compound  method  remark  hole effective mass (harmonic mean over directions) [m_0]
tetragonal SrZrO₃  DFT (PBEsol)  doubtful  2.381